Relaxed structures from a DFT study of Au on W's site at the 1/2⟨111⟩ 71° mixed dislocation in W (Im-3m)

They can include metastable forms and reference structures, such as a clean host or a free molecule. Learned potentials proposed many of the starting structures, and made any amorphous part.

The defect in the dipole's cell (AuW608), relaxed in PBEsol with the first 426 atoms held:
609
Lattice="37.532 0 -0.4553 1.2473 31.2353 0.4388 0 0 8.1959" pbc="T T T"
W 36.922 8.81 -0.157
W 33.022 10.916 -0.154
W 36.726 13.341 -0.213
W 25.342 1.913 -0.13
W 33.29 2.059 -0.055
W 29.279 4.149 -0.1
W 21.42 4.219 -0.142
W 37.208 4.397 -0.07
W 25.363 6.362 -0.116
W 33.159 6.452 -0.11
W 17.566 6.561 -0.118
W 29.231 8.595 -0.12
W 21.526 8.669 -0.101
W 25.385 10.83 -0.106
W 17.797 11.057 -0.054
W 29.192 13.066 -0.135
W 21.614 13.177 -0.065
W 37.399 0.061 0.01
W 13.908 8.953 -0.039
W 6.756 9.249 0.12
W 10.371 11.446 0.058
W 2.994 11.273 0.212
W 26.29 24.372 0.174
W 22.369 26.709 0.159
W 22.564 31.059 0.244
W 3.523 6.744 0.343
W 26.559 28.706 0.284
W 30.724 26.583 0.443
W 30.574 30.956 0.372
W 3.838 2.419 0.469
W 34.691 28.949 0.456
W 7.907 4.784 0.565
W 35.304 20.107 0.642
W 34.958 24.601 0.555
W 20.04 2.066 0.737
W 11.978 2.424 0.666
W 35.546 11.012 0.735
W 35.432 15.554 0.689
W 31.661 17.626 0.715
W 31.445 22.164 0.694
W 27.98 1.911 0.811
W 24.043 4.155 0.781
W 31.907 4.207 0.823
W 16.131 4.413 0.751
W 27.957 6.356 0.797
W 20.171 6.474 0.792
W 35.771 6.537 0.798
W 12.288 6.76 0.789
W 24.091 8.611 0.802
W 31.803 8.641 0.783
W 16.423 8.842 0.838
W 27.934 10.818 0.79
W 20.313 10.959 0.836
W 24.13 13.098 0.822
W 31.718 13.124 0.751
W 27.919 15.289 0.785
W 24.166 17.601 0.849
W 27.91 19.725 0.782
W 35.968 2.169 0.872
W 12.826 11.303 0.92
W 20.399 15.504 0.876
W 24.369 22.143 0.865
W 9.076 9.259 1.008
W 1.271 26.945 0.972
W 5.451 11.428 1.072
W 1.678 13.475 1.123
W 1.591 18.018 1.079
W 25.101 26.576 1.12
W 21.138 28.942 1.104
W 1.912 8.925 1.174
W 25.244 30.956 1.188
W 2.36 4.516 1.311
W 6.277 6.861 1.318
W 29.261 28.708 1.277
W 33.258 31.059 1.315
W 2.561 0.18 1.399
W 6.558 2.53 1.437
W 29.542 24.377 1.395
W 33.459 26.722 1.402
W 37.383 29.07 1.386
W 37.806 20.226 1.523
W 33.908 22.313 1.539
W 37.581 24.701 1.46
W 14.682 2.297 1.61
W 10.719 4.663 1.593
W 34.229 13.221 1.635
W 37.92 15.684 1.569
W 34.142 17.763 1.59
W 30.37 19.81 1.641
W 22.698 1.971 1.667
W 30.627 1.967 1.747
W 26.66 4.128 1.707
W 18.784 4.309 1.671
W 34.549 4.293 1.742
W 22.768 6.404 1.702
W 30.556 6.389 1.712
W 14.949 6.658 1.708
W 26.66 8.584 1.707
W 18.968 8.748 1.732
W 34.368 8.715 1.682
W 30.483 10.849 1.685
W 22.843 10.88 1.731
W 26.659 13.057 1.709
W 30.436 15.331 1.663
W 26.661 17.521 1.716
W 26.745 21.979 1.705
W 11.452 9.096 1.848
W 15.3 11.17 1.795
W 19.111 13.28 1.779
W 22.894 15.396 1.759
W 22.994 19.936 1.793
W 7.911 11.514 1.931
W 23.532 24.479 1.924
W 4.376 9.074 2.019
W 4.16 13.613 1.998
W 23.842 28.814 2.048
W 19.877 31.177 2.043
W 0.517 11.131 2.072
W 27.912 26.455 2.149
W 27.909 30.916 2.146
W 0.861 6.637 2.158
W 31.981 28.82 2.245
W 35.952 31.177 2.249
W 1.129 2.289 2.257
W 5.096 4.655 2.27
W 36.144 26.841 2.329
W 9.261 2.533 2.429
W 36.43 22.428 2.415
W 32.297 24.494 2.371
W 17.369 2.176 2.541
W 9.531 6.867 2.54
W 36.726 13.341 2.519
W 32.94 15.429 2.542
W 36.627 17.897 2.471
W 32.826 19.965 2.501
W 25.342 1.913 2.602
W 29.279 4.149 2.632
W 21.42 4.219 2.59
W 13.451 4.529 2.555
W 25.363 6.362 2.616
W 33.159 6.452 2.622
W 17.566 6.561 2.614
W 29.231 8.595 2.612
W 21.526 8.669 2.631
W 36.922 8.81 2.575
W 25.385 10.83 2.626
W 33.022 10.916 2.578
W 29.192 13.066 2.597
W 25.4 15.314 2.639
W 29.167 17.53 2.582
W 29.065 21.989 2.593
W 37.399 0.061 2.742
W 33.29 2.059 2.677
W 37.208 4.397 2.662
W 13.908 8.953 2.693
W 17.797 11.057 2.678
W 21.614 13.177 2.667
W 21.683 17.723 2.705
W 25.449 19.793 2.655
W 10.371 11.446 2.79
W 2.529 29.18 2.769
W 6.756 9.249 2.852
W 2.994 11.273 2.944
W 2.88 15.809 2.904
W 26.289 24.372 2.905
W 22.369 26.709 2.891
W 26.559 28.706 3.016
W 22.564 31.059 2.976
W 3.523 6.744 3.075
W 30.574 30.956 3.104
W 3.838 2.419 3.201
W 30.724 26.583 3.175
W 34.69 28.949 3.188
W 7.907 4.784 3.297
W 34.958 24.601 3.287
W 11.978 2.424 3.398
W 35.432 15.554 3.421
W 31.661 17.626 3.447
W 35.304 20.107 3.374
W 31.445 22.164 3.426
W 27.98 1.911 3.543
W 20.04 2.066 3.469
W 24.043 4.155 3.513
W 16.131 4.413 3.483
W 27.957 6.356 3.529
W 20.171 6.474 3.524
W 35.771 6.537 3.53
W 12.288 6.76 3.521
W 24.091 8.611 3.534
W 31.803 8.641 3.515
W 27.934 10.818 3.522
W 35.546 11.012 3.467
W 31.718 13.124 3.483
W 27.919 15.289 3.517
W 27.909 19.725 3.514
W 35.968 2.169 3.604
W 31.907 4.207 3.555
W 16.423 8.842 3.57
W 20.313 10.959 3.568
W 24.13 13.098 3.554
W 20.399 15.504 3.608
W 24.166 17.601 3.581
W 24.369 22.143 3.597
W 9.076 9.259 3.741
W 12.826 11.303 3.652
W 1.271 26.945 3.704
W 5.451 11.428 3.804
W 1.591 18.018 3.811
W 21.138 28.942 3.835
W 1.912 8.925 3.906
W 1.678 13.475 3.855
W 25.101 26.576 3.852
W 25.244 30.956 3.92
W 2.36 4.516 4.043
W 6.277 6.861 4.05
W 29.261 28.708 4.009
W 33.258 31.059 4.047
W 2.561 0.18 4.131
W 29.542 24.378 4.127
W 33.459 26.722 4.134
W 37.383 29.07 4.118
W 6.558 2.53 4.169
W 37.581 24.701 4.192
W 14.682 2.297 4.342
W 10.719 4.663 4.325
W 37.92 15.684 4.301
W 34.142 17.763 4.322
W 37.806 20.226 4.255
W 33.908 22.313 4.271
W 22.698 1.971 4.399
W 26.66 4.128 4.439
W 18.784 4.309 4.403
W 22.768 6.404 4.434
W 30.556 6.389 4.444
W 14.949 6.658 4.44
W 26.66 8.584 4.439
W 34.368 8.715 4.414
W 30.483 10.849 4.417
W 26.659 13.057 4.441
W 34.229 13.221 4.367
W 30.436 15.331 4.395
W 26.661 17.521 4.448
W 30.37 19.81 4.373
W 26.745 21.979 4.436
W 30.627 1.967 4.479
W 34.549 4.293 4.474
W 18.968 8.748 4.464
W 22.843 10.88 4.463
W 15.3 11.17 4.526
W 19.111 13.28 4.511
W 22.894 15.396 4.491
W 22.995 19.936 4.525
W 11.452 9.096 4.58
W 7.911 11.514 4.663
W 4.16 13.613 4.73
W 23.532 24.479 4.656
W 4.376 9.074 4.751
W 0.517 11.131 4.804
W 23.842 28.814 4.78
W 19.877 31.177 4.775
W 0.861 6.637 4.89
W 27.912 26.455 4.881
W 27.908 30.916 4.878
W 1.129 2.289 4.989
W 5.096 4.655 5.002
W 31.981 28.82 4.977
W 35.952 31.177 4.981
W 36.43 22.428 5.147
W 32.297 24.494 5.102
W 36.144 26.841 5.061
W 9.261 2.533 5.161
W 36.627 17.897 5.203
W 32.826 19.965 5.233
W 25.342 1.913 5.334
W 17.369 2.176 5.273
W 21.42 4.219 5.322
W 13.451 4.529 5.287
W 25.363 6.362 5.348
W 17.566 6.561 5.346
W 9.53 6.866 5.272
W 29.231 8.595 5.344
W 36.922 8.81 5.307
W 33.022 10.916 5.31
W 29.192 13.066 5.329
W 36.726 13.341 5.251
W 32.94 15.429 5.274
W 29.167 17.53 5.314
W 29.065 21.989 5.325
W 33.29 2.059 5.409
W 29.279 4.149 5.364
W 37.207 4.397 5.394
W 33.159 6.452 5.354
W 21.526 8.669 5.363
W 13.908 8.953 5.425
W 25.385 10.83 5.358
W 17.797 11.057 5.41
W 21.614 13.177 5.399
W 25.4 15.314 5.371
W 21.683 17.723 5.437
W 25.449 19.793 5.387
W 37.399 0.061 5.474
W 10.371 11.446 5.522
W 2.529 29.18 5.501
W 6.756 9.249 5.584
W 2.88 15.809 5.636
W 26.29 24.372 5.637
W 22.369 26.709 5.623
W 2.994 11.273 5.676
W 26.559 28.706 5.748
W 22.564 31.059 5.708
W 3.523 6.744 5.807
W 30.574 30.956 5.836
W 3.838 2.419 5.933
W 30.724 26.583 5.907
W 34.69 28.949 5.92
W 7.907 4.784 6.029
W 34.958 24.601 6.019
W 11.978 2.424 6.13
W 35.304 20.107 6.106
W 20.04 2.066 6.201
W 24.043 4.155 6.245
W 16.131 4.413 6.215
W 31.803 8.641 6.246
W 35.546 11.012 6.199
W 31.718 13.124 6.215
W 27.919 15.289 6.249
W 35.432 15.554 6.153
W 31.661 17.626 6.179
W 27.909 19.725 6.246
W 31.445 22.164 6.158
W 27.98 1.911 6.275
W 35.968 2.169 6.336
W 31.907 4.207 6.287
W 27.957 6.356 6.261
W 20.171 6.474 6.256
W 35.771 6.537 6.262
W 12.288 6.76 6.253
W 24.091 8.611 6.266
W 16.423 8.842 6.302
W 27.934 10.818 6.254
W 20.313 10.959 6.3
W 24.13 13.098 6.286
W 20.399 15.504 6.34
W 24.166 17.601 6.313
W 24.369 22.143 6.329
W 12.826 11.303 6.384
W 1.271 26.945 6.436
W 9.076 9.26 6.472
W 5.451 11.428 6.536
W 1.591 18.018 6.543
W 1.912 8.925 6.638
W 1.678 13.475 6.587
W 25.101 26.576 6.584
W 21.138 28.942 6.567
W 29.261 28.708 6.741
W 25.244 30.956 6.652
W 2.36 4.516 6.775
W 6.277 6.861 6.782
W 33.258 31.059 6.779
W 2.561 0.18 6.863
W 6.558 2.53 6.901
W 29.542 24.377 6.859
W 37.581 24.701 6.924
W 33.459 26.722 6.866
W 37.383 29.07 6.85
W 37.92 15.684 7.033
W 37.806 20.226 6.987
W 33.908 22.313 7.003
W 22.698 1.971 7.132
W 14.682 2.297 7.074
W 18.784 4.309 7.135
W 10.719 4.663 7.057
W 34.368 8.715 7.146
W 30.483 10.849 7.149
W 34.229 13.221 7.099
W 30.436 15.331 7.127
W 34.142 17.763 7.054
W 30.37 19.81 7.105
W 30.627 1.967 7.211
W 26.66 4.128 7.171
W 34.549 4.293 7.206
W 22.768 6.404 7.166
W 30.556 6.389 7.176
W 14.949 6.658 7.172
W 26.66 8.584 7.171
W 18.968 8.748 7.196
W 22.843 10.88 7.195
W 26.659 13.057 7.173
W 19.111 13.28 7.243
W 22.894 15.396 7.223
W 26.661 17.521 7.18
W 26.745 21.979 7.169
W 11.452 9.096 7.312
W 15.3 11.17 7.259
W 22.995 19.936 7.257
W 7.911 11.514 7.395
W 23.532 24.479 7.388
W 4.376 9.074 7.483
W 0.517 11.131 7.536
W 4.16 13.613 7.462
W 23.842 28.814 7.512
W 19.877 31.177 7.507
W 0.861 6.637 7.622
W 27.912 26.455 7.613
W 27.909 30.916 7.61
W 1.129 2.289 7.721
W 5.096 4.655 7.734
W 31.981 28.82 7.709
W 35.952 31.177 7.713
W 32.297 24.494 7.835
W 36.144 26.841 7.793
W 9.261 2.532 7.893
W 36.627 17.897 7.935
W 36.43 22.428 7.879
W 17.369 2.176 8.005
W 13.451 4.529 8.019
W 9.531 6.866 8.004
W 32.94 15.429 8.006
W 29.167 17.53 8.046
W 32.826 19.965 7.965
W 25.4 15.314 8.103
W 25.449 19.793 8.119
W 29.065 21.989 8.057
W 21.683 17.723 8.169
W 2.529 29.18 8.234
W 2.88 15.809 8.368
W 6.653 13.708 0.131
W 7.91 0.324 0.568
W 15.943 0.062 0.672
W 16.62 13.393 0.892
W 16.709 17.959 0.935
W 20.522 20.069 0.919
W 9.159 13.716 0.997
W 12.927 15.843 0.956
W 9.156 18.171 1.009
W 5.338 20.391 1.029
W 12.968 20.38 0.969
W 1.452 22.523 1.032
W 16.866 22.491 0.987
W 9.184 22.653 0.99
W 20.874 24.581 1.006
W 5.264 24.85 1.002
W 13.04 24.815 0.995
W 17.037 26.93 1.043
W 9.153 27.122 1.011
W 5.192 29.274 0.968
W 13.123 29.267 1.046
W 5.384 15.906 1.051
W 10.575 0.282 1.525
W 15.422 15.734 1.837
W 19.2 17.847 1.821
W 11.654 13.639 1.864
W 7.901 15.948 1.931
W 11.692 18.138 1.894
W 15.51 20.276 1.88
W 7.883 20.42 1.927
W 19.4 22.397 1.878
W 4.016 22.598 1.931
W 15.653 24.769 1.926
W 7.859 24.883 1.918
W 3.914 27.032 1.891
W 11.779 27.087 1.935
W 7.839 29.329 1.905
W 4.103 18.114 1.963
W 11.729 22.628 1.952
W 19.689 26.826 1.962
W 15.782 29.175 1.977
W 5.245 0.282 2.342
W 13.255 0.181 2.469
W 14.136 13.515 2.74
W 17.911 15.62 2.723
W 10.419 15.924 2.807
W 14.203 18.069 2.774
W 6.629 18.172 2.849
W 18.026 20.183 2.768
W 10.434 20.405 2.819
W 21.913 22.286 2.753
W 6.597 22.644 2.829
W 14.299 22.57 2.815
W 18.257 24.677 2.832
W 2.661 24.787 2.823
W 10.454 24.882 2.829
W 14.396 27.013 2.85
W 6.54 27.093 2.814
W 10.477 29.328 2.843
W 6.654 13.709 2.863
W 2.799 20.322 2.868
W 18.452 29.063 2.905
W 7.912 0.323 3.3
W 15.943 0.062 3.404
W 16.62 13.393 3.624
W 9.16 13.717 3.729
W 12.928 15.841 3.687
W 16.71 17.958 3.666
W 9.166 18.189 3.742
W 20.521 20.069 3.651
W 12.979 20.354 3.716
W 16.844 22.491 3.719
W 9.156 22.655 3.738
W 20.872 24.581 3.738
W 13.055 24.839 3.744
W 5.262 24.85 3.734
W 9.165 27.103 3.744
W 5.193 29.272 3.7
W 5.384 15.908 3.783
W 5.336 20.391 3.761
W 1.453 22.523 3.764
W 17.038 26.932 3.776
W 13.123 29.269 3.779
W 10.575 0.282 4.258
W 11.655 13.638 4.596
W 15.422 15.734 4.568
W 19.2 17.846 4.554
W 11.69 18.138 4.622
W 15.51 20.278 4.608
W 19.399 22.397 4.608
W 11.73 22.629 4.6
W 7.86 24.886 4.645
W 3.913 27.032 4.623
W 7.839 29.329 4.635
W 7.902 15.949 4.661
W 4.103 18.115 4.695
W 7.885 20.418 4.653
W 4.016 22.598 4.661
W 15.654 24.765 4.652
W 19.689 26.826 4.695
W 11.774 27.088 4.661
W 15.782 29.175 4.707
W 5.245 0.282 5.074
W 13.257 0.182 5.201
W 14.137 13.514 5.472
W 17.911 15.618 5.455
W 10.42 15.925 5.538
W 14.213 18.049 5.507
W 18.023 20.183 5.5
W 21.913 22.286 5.485
W 6.542 27.091 5.545
W 6.654 13.709 5.595
W 6.629 18.173 5.581
W 2.797 20.323 5.6
W 10.445 20.431 5.567
W 6.576 22.644 5.562
W 14.27 22.57 5.564
W 18.255 24.677 5.563
W 2.659 24.787 5.555
W 10.469 24.856 5.578
W 14.409 27.031 5.583
W 18.453 29.064 5.637
W 10.478 29.326 5.575
W 7.911 0.323 6.032
W 15.943 0.062 6.136
W 16.62 13.393 6.356
W 12.926 15.842 6.42
W 16.71 17.959 6.399
W 20.521 20.069 6.383
W 12.999 20.318 6.436
W 16.857 22.491 6.443
W 5.193 29.272 6.432
W 9.16 13.718 6.461
W 5.385 15.908 6.515
W 9.161 18.178 6.465
W 5.338 20.39 6.493
W 1.452 22.523 6.497
W 9.109 22.657 6.456
W 20.872 24.581 6.47
W 5.264 24.851 6.466
W 13.079 24.88 6.461
W 17.038 26.93 6.507
W 9.157 27.114 6.468
W 13.122 29.268 6.51
W 10.575 0.283 6.99
W 11.655 13.638 7.328
W 15.422 15.733 7.301
W 19.201 17.846 7.286
W 15.511 20.276 7.342
W 19.4 22.396 7.341
W 7.902 15.949 7.394
W 4.102 18.114 7.427
W 11.691 18.134 7.356
W 7.883 20.418 7.388
W 4.016 22.598 7.394
Au 11.732 22.629 7.372
W 15.655 24.767 7.387
W 7.858 24.885 7.38
W 19.69 26.826 7.427
W 3.912 27.032 7.355
W 11.777 27.089 7.396
W 15.782 29.175 7.44
W 7.839 29.329 7.368
W 5.245 0.282 7.805
W 13.255 0.18 7.933
W 14.137 13.515 8.204
W 17.91 15.62 8.187
W 14.208 18.057 8.245
W 18.024 20.182 8.232
W 21.913 22.286 8.216
W 10.42 15.924 8.27
W 6.629 18.173 8.313
W 2.799 20.323 8.332
W 10.412 20.367 8.296
W 6.585 22.644 8.301
W 14.347 22.571 8.294
W 18.255 24.678 8.295
W 2.661 24.787 8.287
W 10.433 24.919 8.307
W 14.404 27.024 8.322
W 6.54 27.091 8.278
W 10.478 29.326 8.307
W 18.452 29.063 8.369

The defect in the perfect supercell (AuW215), relaxed in PBEsol with the first 36 atoms held:
216
Lattice="20.6059 0 -0.9107 11.5908 20.0759 0 0 0 8.1959" pbc="T T T"
W 7.727 8.923 0
W 11.591 11.153 0
W 23.182 13.384 0
W 19.318 15.615 0
W 10.303 8.923 0.911
W 6.439 11.153 0.911
W 18.03 13.384 0.911
W 21.894 15.615 0.911
W 9.015 6.692 1.821
W 9.015 11.153 1.821
W 20.606 13.384 1.821
W 20.606 17.845 1.821
W 7.727 8.923 2.732
W 11.591 11.153 2.732
W 23.182 13.384 2.732
W 19.318 15.615 2.732
W 10.303 8.923 3.643
W 6.439 11.153 3.643
W 18.03 13.384 3.643
W 21.894 15.615 3.643
W 9.015 6.692 4.553
W 9.015 11.153 4.553
W 20.606 13.384 4.553
W 20.606 17.845 4.553
W 7.727 8.923 5.464
W 11.591 11.153 5.464
W 23.182 13.384 5.464
W 19.318 15.615 5.464
W 10.303 8.923 6.375
W 6.439 11.153 6.375
W 18.03 13.384 6.375
W 21.894 15.615 6.375
W 9.015 6.692 7.285
W 9.015 11.153 7.285
W 20.606 13.384 7.285
W 20.606 17.845 7.285
W 7.727 0 0
W 3.868 2.23 -0.003
W 11.591 2.231 -0.001
Au 19.317 2.228 -0.001
W 7.727 4.461 0
W 15.45 4.465 -0.001
W 3.864 6.692 0
W 11.59 6.692 0
W 19.318 6.696 0
W 15.454 8.924 0.001
W 23.183 8.925 -0.001
W 19.318 11.154 0
W 7.727 13.383 0
W 15.454 13.383 0
W 11.591 15.613 0
W 27.044 15.612 0.001
W 15.454 17.845 0
W 23.181 17.845 0
W 27.04 20.074 0
W 10.303 0 0.91
W 6.439 2.231 0.912
W 14.162 2.231 0.913
W 2.581 4.464 0.911
W 10.303 4.462 0.91
W 18.008 4.505 0.924
W 6.44 6.692 0.91
W 14.167 6.692 0.91
W 21.895 6.695 0.913
W 18.03 8.924 0.91
W 14.167 11.154 0.91
W 21.894 11.154 0.911
W 10.303 13.383 0.911
W 25.758 13.385 0.91
W 14.167 15.614 0.91
W 10.303 17.841 0.911
W 18.031 17.845 0.91
W 25.757 17.845 0.91
W 29.596 20.036 0.924
W 14.171 20.073 0.911
W 5.152 0 1.821
W 12.879 0.001 1.822
W 20.594 0.021 1.805
W 1.334 2.232 1.835
W 9.016 2.231 1.82
W 16.763 2.232 1.806
W 20.596 4.442 1.807
W 5.152 4.462 1.821
W 12.878 4.461 1.822
W 16.736 6.702 1.825
W 5.152 8.922 1.821
W 12.877 8.925 1.822
W 20.606 8.922 1.821
W 16.742 11.154 1.821
W 24.47 11.153 1.822
W 12.879 13.383 1.822
W 9.015 15.614 1.821
W 16.742 15.615 1.821
W 24.468 15.613 1.822
W 12.88 17.841 1.824
W 28.326 17.834 1.825
W 7.729 0 2.732
W 15.45 0 2.734
W 3.875 2.23 2.736
W 11.59 2.231 2.733
W 7.729 4.461 2.732
W 15.451 4.462 2.734
W 3.864 6.692 2.732
W 11.591 6.692 2.732
W 19.32 6.696 2.735
W 15.453 8.924 2.734
W 23.183 8.924 2.731
W 19.318 11.153 2.731
W 7.727 13.382 2.733
W 15.455 13.384 2.732
W 11.591 15.615 2.732
W 27.044 15.613 2.735
W 15.454 17.845 2.732
W 23.182 17.846 2.732
W 19.315 2.23 2.772
W 10.303 0 3.643
W 6.442 2.231 3.643
W 14.173 2.231 3.638
W 2.579 4.465 3.645
W 10.303 4.462 3.642
W 18.028 4.465 3.642
W 6.439 6.692 3.643
W 14.165 6.695 3.643
W 21.891 6.685 3.638
W 18.03 8.924 3.642
W 14.167 11.152 3.643
W 21.893 11.153 3.642
W 10.303 13.385 3.643
W 25.758 13.384 3.642
W 14.166 15.613 3.642
W 10.304 17.843 3.646
W 18.031 17.846 3.642
W 25.756 17.843 3.643
W 14.17 20.072 3.645
W 29.618 20.072 3.643
W 12.875 17.853 4.547
W 5.153 0 4.553
W 12.878 0 4.553
W 1.293 2.23 4.553
W 9.015 2.231 4.553
W 16.737 2.231 4.553
W 5.152 4.461 4.553
W 12.878 4.461 4.553
W 20.609 4.465 4.553
W 16.746 6.684 4.559
W 5.152 8.921 4.553
W 12.878 8.922 4.554
W 20.607 8.925 4.553
W 16.743 11.154 4.553
W 24.469 11.153 4.554
W 12.878 13.383 4.553
W 9.014 15.612 4.553
W 16.743 15.615 4.553
W 24.469 15.616 4.554
W 28.336 17.853 4.559
W 19.321 2.232 5.423
W 7.728 0 5.464
W 3.857 2.231 5.469
W 11.588 2.231 5.463
W 7.727 4.462 5.464
W 15.451 4.465 5.461
W 3.865 6.694 5.464
W 11.59 6.692 5.464
W 19.317 6.695 5.461
W 15.455 8.924 5.465
W 23.183 8.924 5.462
W 19.319 11.152 5.464
W 7.728 13.384 5.464
W 15.454 13.385 5.463
W 11.591 15.613 5.464
W 27.044 15.613 5.465
W 15.456 17.842 5.463
W 23.182 17.846 5.464
W 11.593 20.072 5.464
W 27.042 20.073 5.461
W 2.58 -0.001 6.372
W 10.302 0 6.374
W 18.041 0.019 6.389
W 6.441 2.23 6.374
W 14.155 2.231 6.37
W 21.873 2.229 6.389
W 18.042 4.44 6.391
W 2.58 4.461 6.373
W 10.302 4.462 6.374
W 6.439 6.692 6.375
W 14.167 6.693 6.374
W 21.901 6.703 6.371
W 18.03 8.922 6.375
W 14.166 11.153 6.375
W 21.894 11.155 6.374
W 10.303 13.384 6.375
W 25.757 13.384 6.374
W 14.168 15.613 6.372
W 10.302 17.841 6.372
W 18.03 17.845 6.375
W 25.758 17.846 6.375
W 5.152 0.001 7.285
W 12.878 0 7.285
W 9.014 2.231 7.286
W 16.695 2.23 7.271
W 5.152 4.461 7.285
W 12.878 4.462 7.285
W 20.63 4.501 7.272
W 16.741 6.696 7.282
W 5.153 8.924 7.285
W 12.879 8.923 7.286
W 20.606 8.923 7.285
W 16.742 11.154 7.285
W 24.469 11.152 7.287
W 12.879 13.383 7.285
W 9.015 15.615 7.286
W 16.744 15.612 7.285
W 24.469 15.615 7.285
W 12.886 17.835 7.281
W 28.331 17.842 7.283
W 11.614 20.032 8.182
